Computed values

When Cu as a dilute alloying solute in Mn6Ge2B (P-62m) is calculated with r²SCAN (remark: it replaces Mn), the ΔH_soln (at solute saturation) is 0.69 eV and the solute relaxation volume is -1.5 Å³ per solute atom.
When a dilute Ga solute in AlB2 (P6/mmm) is calculated with r²SCAN (remark: it replaces Al), the ΔH_soln (at solute saturation) is 1.56 eV and the solute relaxation volume is 2.6 Å³ per solute atom.
We ran r²SCAN on S as a dilute alloying solute in dicobalt germanide (Co2Ge) (Pnma) (remark: it replaces Ge) and found that its ΔH_soln (at solute saturation) is 1.04 eV and its solute relaxation volume is -0.5 Å³ per solute atom.
We ran r²SCAN on Ag as a dilute alloying solute in hafnium indium carbide MAX phase (P6_3/mmc) (remark: it replaces In) and found that its ΔH_soln (at solute saturation) is 0.63 eV and its solute relaxation volume is -0.6 Å³ per solute atom.